1. TaV2S5Se [P3m1]: r²SCAN+D3(BJ) (remark: doubtful) lowest optical phonon at the zone centre (negative if imaginary) 22.57 cm⁻¹
2. Cl6LiRbSn [P312, trigonal], (0001) plane strained biaxially by +1.6%: PET-OMat-S+D3(BJ) (machine-learned potential) energy relative to the unstrained cell 1.222 meV/atom, mean in-plane stress, positive in tension 0.412 GPa
3. SrS2 (strontium disulfide) [Immm, orthorhombic], lattice parameters set to BaS2 values: PBE0-1/3 calculated smallest direct gap 4.279 eV
4. HLaSeTe [Pm, monoclinic]: r²SCAN+D3(BJ) (remark: without LO-TO splitting) top optical phonon 2345 cm-1
5. Ge3Se6Sn2 [C2, monoclinic]: DFT-r2SCAN density of states within about 0.4 eV of the Fermi level 0.301 states/eV per atom, highest zone-centre vibration of the computed cell 195.3 cm⁻¹, energy of mixing from Sn5Se6 and Ge5Se6 in the C2/m structure -4.651 meV/atom
6. GeRhSi2Sr [I4mm, tetragonal]: DFT (LDA) density of states within about 0.2 eV of the Fermi level 0.382 states/eV per atom
7. AlGaIn2Se6 [P1, triclinic], at 8 GPa: DFT-HSE06 calculated band gap 2.01 eV
8. AlPSi [P3m1, trigonal]: PET-OMat-S (machine-learned potential) volume 20.8 Å³/atom
9. Hf2IrPd [Fm-3m, cubic], lattice parameters set to Hf2MnIr values: DFT-HSE06 density of states within about 0.2 eV of the Fermi level 0.523 states/eV per atom
10. MgRh5 [P-62m], on the lattice of MgCu5: DFT-r2SCAN phonon-limited resistivity at 300 K 17.9 μΩ cm
11. GeHgIn2Sr [I4mm, tetragonal]: PET-MAD-S 1.6 (machine-learned potential) lowest optical phonon at the zone centre (negative if imaginary) 31.86 cm⁻¹
12. MnGa12 [Im-3]: DFT-r2SCAN (remark: doubtful) bulk modulus 57 GPa
13. CsHF [C2/m], +1.5% uniaxial strain along [100], other dimensions held: DFT-r2SCAN (remark: without LO-TO splitting) top optical phonon 4233 cm-1
14. AlTaZr [Imma, orthorhombic]: DFT-r2SCAN lattice constant a 5.323 Å, lattice constant b 5.451 Å, lattice constant c 7.933 Å, density 8.632 g/cm³, mean distance to the nearest neighbour 2.839 Å
15. AsLa2Sb [R-3m, rhombohedral]: DFT-HSE06 calculated band gap 0.00 eV
16. Ga6InSb7 [I-4m2, tetragonal]: PET-MAD-S 1.6 (machine-learned potential) elastic constant C44 34.65 GPa, Poisson's ratio (Hill average) 0.261, Vickers hardness (empirical estimate) 4.038 GPa, longitudinal speed of sound in a polycrystal 3.868 km/s, transverse speed of sound in a polycrystal 2.200 km/s, elastic Debye temperature 235.0 K
17. Ag4SSe3Sn2Te2 [P1, triclinic]: DFT-r2SCAN lowest optical phonon at the zone centre (negative if imaginary) 21.60 cm⁻¹
18. CuSiBiS [R3m]: HISS calculated smallest direct gap 1.480 eV
19. rutile SnO2 [P42/mnm]: DFT-r2SCAN lattice constant a 4.760 Å, lattice constant c 3.201 Å, density 6.902 g/cm³, mean distance to the nearest neighbour 2.059 Å, shortest distance from Sn to its first shell of neighbours 2.059 Å, longest distance from Sn to its first shell of neighbours 2.066 Å; vs experiment: a = 4.74 Å, density = 6.99 g/cm³ (cassiterite, pure material)
20. Cd3Pt4Zn [I4/mmm, tetragonal]: DFT-r2SCAN energy of formation -0.43 eV/atom
21. Pb3Si5 [R3m]: DFT-PBEsol density of states within about 0.2 eV of the Fermi level 0.106 states/eV per atom, shear modulus (Hill average) 30.23 GPa, Young's modulus (Hill average) 76.52 GPa, elastic constant C11 97.42 GPa, elastic constant C12 34.98 GPa, elastic constant C13 29.53 GPa
22. AlRh [Cmmm]: r²SCAN+SOC volume 13.2 Å³/atom
23. Al2Ga5P3Sb4 [R3m, rhombohedral]: DFT-HSE06 volume 25.2 Å³/atom
24. Ac4S3SeTe2 [Cm, monoclinic]: MACE-MPA-0+D3(BJ) (machine-learned potential) volume 31.9 Å³/atom